According to r2SCAN+rVV10//rev-vdW-DF2, the elementary step AlCl2F* + * → AlCl2* + F* on NiAl(100) with Al termination (remark: this method puts whole depositions too far uphill) has a reaction energy with each species adsorbed separately of 0.21 eV.

At the harmonic transition-state theory on RPBE//rev-vdW-DF2 level, the reaction SiHCl3* → SiCl3* + H* on Si-terminated IrSi(011) (axes b < a < c) precovered with 7.6 Cl per nm² (1.57 nm² cell) (remark: the layer rearranges into a higher form than its reference, and a lower one may exist; may be too fast, as any rise to the separated fragments isn't counted; the reactant is unbound in this method, so this means little) shows a base-10 logarithm of the forward reaction rate constant in s⁻¹ at 200 °C of -18.0, a base-10 logarithm of the forward reaction rate constant in s⁻¹ at 300 °C of -12.9 and a base-10 logarithm of the forward reaction rate constant in s⁻¹ at 400 °C of -9.4.

At the RPBE//r2SCAN+rVV10 level, the reaction O-H* + SnMe(NMe2)3 → O-SnMe(NMe2)2* + HNMe2 (first ligand exchange) on hydroxylated bixbyite In2O3(111), with 3.4 bridging OH per nm² (1.78 nm² cell) (remark: not checked against measurements) shows an adsorption energy before reaction, E(adsorbed) − E(separated) of 1.30 eV, a reaction energy with both reactants and products at infinite separation of 0.62 eV, a reaction energy at the most stable site found, from separated reactants to separated products of -0.28 eV, a product-complex energy relative to the separated reactants (products adsorbed, not yet desorbed) of 0.83 eV and a desorption energy of the volatile product of -0.21 eV.

At the ωB97M-V/C-PCM//B3LYP-D4 level, HfO2 etching by aqueous HF2⁻ plus NH4⁺ (cluster Hf(OH)3-OHf(OH)3, Hf-O bond broken) (microsolvated by 3 additional waters, etchant at 1 mol L⁻¹ with its components already associated, alternative to the lowest-energy path found, new group first adds to the metal) (remark: this method missed its lab check; the metal has fewer neighbors than in many solids, so may react far more easily than its film; the metal may hold too few waters; ωB97M-V's barriers on metals are below measured ones; forms with a further bridge, which can be much lower, were left out) shows a maximum Gibbs energy rise from the reactants or any minimum to a later transition state at 25 °C of 53.6 kJ mol⁻¹.

According to transition-state theory on r2SCAN+rVV10, one N2 molecule in amorphous ZrSiO4 (remark: not checked against measurements; a learned potential made the glass; uncertain by an order of magnitude or more; a real film may be far more permeable; in some cells what the saddle joins is unconfirmed, or the barrier is only a lower bound for its path) has a log10 permeability in mol/(m s Pa) at 25 °C (dilute-gas limit, median of 5 cells) of -53.2, a log10 permeability in mol/(m s Pa) at 200 °C (dilute-gas limit, median of 5 cells) of -39.4, a log10 permeability in mol/(m s Pa) at 400 °C (dilute-gas limit, median of 5 cells) of -32.3 and a log10 permeability in mol/(m s Pa) at 900 °C (dilute-gas limit, median of 5 cells) of -25.1.

According to r2SCAN ΔSCF on r2SCAN+rVV10 geometries, a Br atom (bonded to Si) of intact adsorbed SiBr4 on pristine Rh(111) (adsorption density 1.01 nm⁻²) (remark: not checked against measurements; at best metastable, as a reacted form is lower; a charge-transfer final state, so the main line may lie higher) has a ΔBE(Br 3d5/2) vs. Br bonded to Si in SiBr4(g) (adsorbate-free surface work function Φ added) of -1.11 eV and a Br 3d5/2 BE shift due to final-state effects, referenced to Br bound to Si in SiBr4 vapor (WF of the adsorbate-free surface added to the BE) of -2.35 eV.

According to PBEsol on r2SCAN geometries, Sc migration by the vacancy mechanism in Ru [P63/mmc] (on Ru's site, paired with a vacancy of Ru) (remark: the same calculation in r2SCAN missed its lab check on differences between solutes) has a Q with thermal equilibrium vacancies of 4.98 eV and an activation energy for diffusion with a frozen-in vacancy concentration of 1.94 eV.

At the r2SCAN level, Cl trapped at a vacancy in Hf [P63/mmc] (vacancies in equilibrium, under 1 bar of Cl2, if no compound forms) (remark: not checked against measurements) shows a common logarithm of the equilibrium Cl-to-host atom ratio in solid solution at 100 °C of -12.9, a common logarithm of the equilibrium Cl-to-host atom ratio in solid solution at 400 °C of -8.8 and a common logarithm of the equilibrium Cl-to-host atom ratio in solid solution at 800 °C of -6.9.

According to r2SCAN ΔSCF on r2SCAN+rVV10 geometries, a C atom (bonded to 2 H, N and C; one of 6 alike) of intact adsorbed Ta(NtBu)(NEt2)3 on clean C54 TiSi2(001) surface (adsorption density 0.64 nm⁻²) (remark: not checked against measurements; the thin slab distorts; the surface is metastable, as it has a lower form; partly dissociated, with a bond stretched by over 18%; at best metastable, as a reacted form is lower; a bond of the surface opens) has a core-level C 1s binding-energy shift (relative to C bonded to 2 H, N and C in gaseous Ta(NtBu)(NEt2)3, a mean over 6 such atoms, after adding the adsorbate-free surface's work function) of -1.45 eV, an initial-state part of the C 1s shift (relative to C bonded to 2 H, N and C in gaseous Ta(NtBu)(NEt2)3, a mean over 6 such atoms, after adding the adsorbate-free surface's work function) of 0.40 eV and a final-state (screening) part of the C 1s shift (relative to C bonded to 2 H, N and C in gaseous Ta(NtBu)(NEt2)3, a mean over 6 such atoms, after adding the adsorbate-free surface's work function) of -1.85 eV.

At the DD-PBE0 on HSE06 geometries level, Mg_Al-H_i in w-AlN (charge +1, spin 1/2, about Cs symmetry, nucleus: Al with 4 N at 1.87 to 1.91 Å, 1.91 Å from the atom with the most spin, mean of 2 alike) shows a quadrupole coupling constant C_Q(²⁷Al) of 5.53 MHz and a net spin within the atom's Voronoi cell of -0.005 electrons.

At the PBEsol on r2SCAN geometries level, a Fe_i center in tetragonal Ta [P4_2/mnm, no. 136] (remark: not checked against measurements) shows an E_sol(Fe) vs. bulk Fe of 1.27 eV.

According to transition-state theory on r2SCAN+rVV10, one Ne atom on free-standing graphene with a trivacancy (remark: not checked against measurements; assumes that the spin changes freely; rough, by a factor of ten or more; no tunnelling) has a base-10 logarithm of the membrane-crossing rate per opening in s⁻¹ from the gas phase at 1 bar and 25 °C of -39.1, a per-pore permeation prefactor as log₁₀(A/s⁻¹), from the free gas at 25 °C and 1 bar of 5.6, a base-10 logarithm of the membrane-crossing rate per opening in s⁻¹ from the gas phase at 1 bar and 400 °C of -13.9 and a per-pore permeation prefactor as log₁₀(A/s⁻¹), from the free gas at 400 °C and 1 bar of 5.9.

According to HSE06, a Ta_i center in α-Al2O3 [R-3c, no. 167] (charge +1, spin 1, about S6 symmetry, nucleus: Al with 6 O at 1.82 to 2.01 Å, 2.87 Å from the atom with the most spin, mean of 6 alike) (remark: the isotropic part lacks core polarization) has a smallest-magnitude principal component of A(²⁷Al) of 1.40 MHz, an intermediate-magnitude principal component of A(²⁷Al) of 1.54 MHz and an aluminum-27 A-tensor principal value with the largest magnitude of 3.42 MHz.

At the r2SCAN + one-dimensional multiphonon theory with HSE06 coupling level, a Sn_Mg center in rock-salt MgO (net magnetization 1 μB (q = +1), 0 μB (q = 0)) (remark: one charge is never the lowest (negative U); such values missed their lab check badly, and real capture can be far faster) shows a direct non-radiative multiphonon capture cross-section for electrons at room temperature, defect initially in charge state +1 of 1e-13 cm².

At the HSE06 level, Bi_Ge-S_Ge in α-Ge (at the measured lattice, charge 0, spin 1/2, about Cs symmetry, nucleus: Ge with 3 Ge at 2.44 to 2.47 Å and 1 S at 2.67 Å, with the most spin) (remark: this charge is never the stable one; sensitive to the k-mesh; the isotropic part lacks core polarization) shows an a_iso(⁷³Ge) of -226 MHz and a b(⁷³Ge) (hyperfine tensor with A∥ = a + 2b) of -15.2 MHz.

According to HSE06 ΔSCF on r2SCAN geometries, B_Ga-Sn_Ga in zinc-blende GaAs (charge +1, atom: As with 1 B at 2.17 Å, 2 Ga at 2.51 Å and 1 Sn at 2.63 Å, 2.2 Å from the defect) (remark: such values missed their lab check; one k-point can split like atoms by about 0.3 eV) has a ΔBE(As 3d) vs. defect-free bulk of 0.70 eV.

At the rev-vdW-DF2 level, O adsorbed on Si-terminated NbSi2(10-12) (10 O* per cell, areal density 9.8 nm⁻², weakest-binding O at its minimum-energy site, other O* staying adsorbed) (remark: the layer reconstructs the surface, and other reconstructions may be lower; metastable, as a structure with one of the layer's atoms under the surface lies lower) shows a lowest of the three vibrational frequencies of O (host atoms fixed) of 313 cm^-1, a vibrational wavenumber of O in the frozen host (intermediate mode of three) of 385 cm^-1 and an O vib. freq. (fixed host, max. of 3 modes) of 601 cm^-1.

At the r2SCAN+rVV10 level, SiHCl3 on hydroxylated β-Ga2O3(010) carrying 5.8 on-top and 5.8 bridging OH groups per square nanometre (associative (non-dissociative) adsorption at 0.73 nm⁻²) (remark: at best metastable, as a reacted form is lower in r2SCAN+rVV10; a bond of the surface opens) shows a shortest bond length between an Cl atom of the adsorbate and an Ga atom of the surface of 2.46 Å, a shortest bond length between an Si atom of the adsorbate and an O atom of the surface of 1.74 Å, a minimum H-bond length, surface O-H···Cl (H···acceptor distance) of 1.91 Å, a largest adsorption-induced change in Si-Cl bond length of 0.322 Å and a largest adsorption-induced change in Si-H bond length of 0.083 Å.

According to ωB97X-D3(BJ), the entrance-channel complex of the gas-phase TiHBr3 + AlH3 → TiH2Br2 + AlH2Br exchange reaction (calculated as a singlet) has a relative entropy at 298 K and 1 bar (vs. separated reactants) of -165.6 J/(mol K), an additional inter-reactant Ti–Al bond distance of 2.47 Å, a MBO of the extra Ti–Al bond between the two reactants of 0.66, an additional inter-reactant Ti–H bond distance of 1.91 Å, a MBO of the extra Ti–H bond between the two reactants of 0.38 and an additional inter-reactant H–Al bond distance of 1.66 Å.

According to LAK on r2SCAN geometries, an O atom (bonded to 3 In and 1 Zn; 2.65 Å from the defect) at an O vacancy holding one H (charge +1; as H on metal; the missing O was bonded to 2 In, 1 Ga and 1 Zn; nearest metals Ga at 1.8 Å, Zn at 2.3 Å, In at 2.6 Å, In at 2.9 Å and In at 3.1 Å) in a-In–Ga–Zn–O with cation ratio In:Ga:Zn = 3:1:1 (remark: such values missed their lab check; a learned potential made the glass) has a NQCC C_Q for ¹⁷O of 3.09 MHz.

At the HSE06+D3(BJ) level, an S vacancy plus Cl close to the interface between amorphous Al2O3 and a MoS2 monolayer (1.5 Å from interface 1, on the MoS2 monolayer side) (remark: one site in one model; not checked against measurements) shows a binding energy of Cl relative to a free Cl atom (positive if bound), charge state +1 before and after binding of 5.11 eV, a binding energy of Cl relative to a free Cl atom (positive if bound), charge state 0 before and after binding of 3.69 eV, a binding energy of Cl relative to the free atom (positive = bound), Fermi energy at the valence band edge of monolayer MoS2 of 5.11 eV, an E_b relative to an isolated Cl atom (positive if bound), E_F at midgap of monolayer MoS2 of 4.16 eV and a passivation energy relative to a free Cl atom (positive for binding), E_F at the conduction-band edge of monolayer MoS2 of 2.96 eV.

According to rev-vdW-DF2//r2SCAN+rVV10, bare Mo(100) following bromine adsorption, 15.2 × 10¹⁴ cm⁻² Br added (periodic surface cell, 0.79 nm² in area) (remark: a rebuilt layer, which a real surface needn't reach; r2SCAN+rVV10 missed its lab check on level shifts; r2SCAN+rVV10's magnetism here may be an artefact) has a work function of 5.74 eV and a ΔΦ relative to the unmodified surface of 1.38 eV.

According to r2SCAN on r2SCAN+rVV10 geometries, a surface O atom (bonded to 3 Zr, and to Si of the adsorbate; 1.0 Å below the adsorbate-free surface's top heavy atom) beside intact adsorbed trisilylamine on surface-hydroxylated m-ZrO2(-111) (4.5 OH_br/nm²) (adsorption density 0.75 nm⁻²) has a net Bader charge of the oxygen atom in the ground state of -1.46 e and a final-state partial charge on O from Bader analysis, including the charge of the core hole of -0.90 e.

At the DD-RSH-CAM level, interstitial W in Ga3AlP4 [P-43m] (an ordered alloy) (remark: a lower state may be missing; spin-orbit coupling matters here, and is left out; less sure for a partly filled d or f shell; a charge may not be stable; this method missed its lab check) shows a (3+/2+) thermodynamic transition level above the valence band edge of 0.16 eV and a (3+/2+) thermodynamic transition level below the conduction band edge of 2.21 eV.